Crystal & Case & Theory & Remark & Result \\
\hline
amorphous Ga-Zn oxide (Ga:Zn = 1:2) & O atom (bonded to 2 Ga and 1 Zn; 3.69 Å from the defect) at an O vacancy holding one H (charge -1; as H on metal; the missing O was bonded to 4 Zn; nearest metals Zn at 1.8 Å, Zn at 1.8 Å, Zn at 2.0 Å, Zn at 2.2 Å and Ga at 3.1 Å) & r2SCAN & not checked against measurements; a learned potential made the glass; it may ionize in a larger cell; metals trap two of the electrons, and in HSE06 such forms are almost never as stable as charge +1; without the cell's charged background, about 0.2 eV higher per unit of positive charge; with the core hole its sign may differ & O 1s binding energy shift without final-state effects, relative to the O average in the defect-free film -0.04 eV; O 1s BE shift (initial state only, same atom, defective minus pristine) -0.10 eV \\
amorphous In-Zn-O with In:Zn = 1:5 & O atom (bonded to 3 In and 1 Zn; 3.08 Å from the defect) at interstitial H (charge -1; as a hydroxyl; nearest metals Zn at 2.4 Å, Zn at 2.5 Å, Zn at 2.7 Å, Zn at 2.8 Å and In at 2.8 Å) & r2SCAN & not checked against measurements; a learned potential made the glass; it may ionize in a larger cell; metals trap two of the electrons, and in HSE06 such forms are almost never as stable as charge +1; includes a lasting rearrangement of the glass; without the cell's charged background, about 0.2 eV higher per unit of positive charge; with the core hole its sign may differ & O 1s binding energy shift without final-state effects, relative to the O average in the defect-free film -0.04 eV; O 1s BE shift (initial state only, same atom, defective minus pristine) 0.07 eV \\
amorphous multicomponent oxide with In, Ga and Zn cations in a mole ratio of 10:1:1 & O atom (of a hydroxyl; neighbours Ga at 1.94 Å (which has 5 O), In at 2.31 Å (4 O), In at 2.52 Å (6 O); H at 0.992 Å; 0.99 Å from the defect) at interstitial H (charge -1; as a hydroxyl; nearest metals Ga at 2.5 Å, In at 2.7 Å, In at 2.9 Å, In at 2.9 Å and In at 2.9 Å) & r2SCAN & not checked against measurements; a learned potential made the glass; metals trap two of the electrons, and in HSE06 such forms are almost never as stable as charge +1; without the cell's charged background, about 0.2 eV higher per unit of positive charge; with the core hole its sign may differ & O 1s binding energy shift without final-state effects, relative to the O average in the defect-free film 0.10 eV; O 1s BE shift (initial state only, same atom, defective minus pristine) -0.04 eV \\
amorphous In-Ga-O with In:Ga = 2:1 & O atom (neighbours In at 2.08 Å (which has 5 O), In at 2.15 Å (5 O), In at 2.24 Å (6 O)), defect-free, quenched sample 4 & r2SCAN & not checked against measurements; a learned potential made the glass & O 1s binding energy shift without final-state effects, relative to the O average in the defect-free film -0.30 eV \\